First-principles data

Ge (space group P63/mmc, hexagonal), interstitial Li at the (0001) I3 (T2) stacking fault, +1 charge state, referenced to its preferred site in the bulk by PBEsol on rescaled r2SCAN geometries (VASP) (remark: not checked against measurements) -> site energy ΔE for 6-fold Ge coordination, 0.0 Å from the central plane of the planar defect 0.028 eV
CdSe (space group P63mc), Na on Cd's site at the I2 stacking fault on (0001), charge -1, relative to its site in the bulk on the polar fault's lower-energy side by r2SCAN (VASP) (remark: not checked against measurements; uncertain by about 0.01 eV from the potential step across the fault) -> site energy ΔE in a cubic stacking environment, 0.4 Å from the centre of the planar defect towards the cation-terminated face 0.034 eV, relative defect energy ΔE at a cubic (k) site 3.1 Å from the fault mid-plane towards the anion-polar face 0.054 eV, site energy at 4.0 Å from the fault center toward the cation face (hexagonal stacking) 0.006 eV, site energy at 11.1 Å from the fault center toward the cation face (hexagonal stacking) 0.001 eV
Ag (space group Fm-3m), Si on Ag's site at the coherent twin boundary on (111), relative to its site in the bulk by PBEsol on rescaled r2SCAN geometries (VASP) (remark: not checked against measurements) -> relative energy of the site with local hexagonal stacking at a distance of 0.0 Å from the middle of the fault -0.037 eV, segregation energy in a cubic-stacked layer 2.4 Å from the fault centre -0.016 eV